{"formula": "Ba2TiSnO6", "sg": "P4/mmm", "case": "-0.75% biaxial strain in the (001) plane", "xc": "rigid-ion Morse (force field)", "strain energy [meV per atom]": 1.262, "mean in-plane stress σ_∥ (positive = tensile) [GPa]": -2.040}
{"formula": "trigonal ordered W0.5Mo0.5S2", "sg": "No. 164", "case": "biaxially strained by -1% in the (0001) plane", "xc": "DFT-LDA", "strain energy [meV per atom]": 3.552, "mean in-plane stress σ_∥ (positive = tensile) [GPa]": -3.368}
{"formula": "orthorhombic ordered Hf0.25Zr0.75O2", "sg": "No. 25", "case": "biaxially strained by +1.6% in the (100) plane, cell otherwise fixed", "xc": "DFT (PBE)", "strain energy [meV per atom]": 5.988, "mean in-plane stress σ_∥ (positive = tensile) [GPa]": 4.945}
{"formula": "α-lithium aluminate", "case": "biaxially strained by -0.5% in the (0001) plane", "xc": "WC", "strain energy [meV per atom]": 0.609, "mean in-plane stress σ_∥ (positive = tensile) [GPa]": -2.417}
{"formula": "tetragonal Ba2ZrTiO6", "sg": "No. 123", "case": "uniaxial strain ∥ [001]: +3%", "xc": "DFT-LDA", "strain energy [meV per atom]": 6.875, "uniaxial normal stress (compression negative) [GPa]": 4.476}
{"formula": "rhombohedral La4ZrSi2O12", "sg": "No. 148", "case": "biaxially strained by -1.6% in the (0001) plane", "xc": "DFT (PBEsol)", "strain energy [meV per atom]": 6.884, "mean in-plane stress σ_∥ (positive = tensile) [GPa]": -5.742}
{"formula": "Pb2SnS2Te", "sg": "Immm", "case": "-4.5% biaxial strain in the (001) plane", "xc": "DFT-LDA", "strain energy [meV per atom]": 38.29, "mean in-plane stress σ_∥ (positive = tensile) [GPa]": -4.945}
{"formula": "Ta6CN2", "sg": "C2/m", "case": "-1.2% biaxial strain in the (001) plane", "xc": "PET-OMat-S (machine-learned potential)", "strain energy [meV per atom]": 3.935, "mean in-plane stress σ_∥ (positive = tensile) [GPa]": -3.980}
{"formula": "Rb2Ni3S4", "sg": "Fmmm", "case": "-0.75% uniaxial strain along [010]", "xc": "vdW-DF-cx", "strain energy [meV per atom]": 0.248, "uniaxial normal stress (compression negative) [GPa]": -0.488}
{"formula": "In6SbAs2P3", "sg": "P31m", "case": "+1% biaxial strain in the (0001) plane", "xc": "DFT (PBE)", "strain energy [meV per atom]": 1.951, "mean in-plane stress σ_∥ (positive = tensile) [GPa]": 1.057}
{"formula": "nitratine (sodium nitrate)", "case": "+1.5% shear, axes [0001] and [11-20]", "xc": "DFT-LDA", "strain energy [meV per atom]": 0.204, "shear stress [GPa]": 0.307}
{"formula": "trigonal ordered HgS0.5Te0.5", "sg": "No. 156", "case": "biaxially strained by +1% in the (0001) plane", "xc": "AM05", "strain energy [meV per atom]": 1.380, "mean in-plane stress σ_∥ (positive = tensile) [GPa]": 0.738}
{"formula": "CoNiCu2", "sg": "Pmm2", "case": "+1% uniaxial strain along [100]", "xc": "EAM (force field)", "strain energy [meV per atom]": 0.610, "uniaxial normal stress (compression negative) [GPa]": 1.659}
{"formula": "hexagonal Ti5Sn3", "sg": "No. 193", "case": "biaxially strained by +2.4% in the (0001) plane, cell otherwise fixed", "xc": "PET-OMat-S (machine-learned potential)", "strain energy [meV per atom]": 18.00, "mean in-plane stress σ_∥ (positive = tensile) [GPa]": 5.894}
{"formula": "trigonal ordered HgS0.5Se0.5", "sg": "No. 156", "case": "biaxially strained by -1.2% in the (0001) plane", "xc": "PET-OMat-S (machine-learned potential)", "strain energy [meV per atom]": 2.121, "mean in-plane stress σ_∥ (positive = tensile) [GPa]": -0.969}
{"formula": "hexagonal Sr5Bi3", "sg": "No. 193", "case": "uniaxial strain ∥ [1-100]: +1.5%", "xc": "PET-OMAD-S (machine-learned potential)", "strain energy [meV per atom]": 1.548, "uniaxial normal stress (compression negative) [GPa]": 0.857}